rev-vdW-DF2//r²SCAN+rVV10 gives the reaction O-H* + HfCl4 → O-HfCl3* + HCl at a full inhibitor layer of butyl(dimethylamino)dimethylsilane (bound by SiMe2(nBu)(NMe2) + H* → SiC6H15* + C2H7N; 2.5 per nm²) on amorphous HfO2 with 6.7 OH/nm² (1.19 nm² supercell) (remark: not checked against measurements; one patch of a glass that a learned potential made; other bonds change too) a reaction energy (from the separated reactants to the adsorbed products) of 0.54 eV. transition-state theory on r²SCAN+rVV10 predicts that the reaction C2H5* + H2 → C2H6 + H* at a full inhibitor layer of iodoethane (bound by EtI → C2H5* + I*; 1.7 per nm²) on clean TiN (100) facet (1.78 nm² slab cell, gas phase at 10 Pa) (remark: this method missed its lab check on layers' densities and losses; the loss may only thin the layer) has a log10 of the net rate per site in s⁻¹, ignoring competing reactions (150 °C) of -3.2, a log10 of the net rate per site in s⁻¹, ignoring competing reactions (250 °C) of -2.2, a log10 of the net rate per site in s⁻¹, ignoring competing reactions (350 °C) of -1.5 and a log10 of the net rate per site in s⁻¹, ignoring competing reactions (450 °C) of -1.0.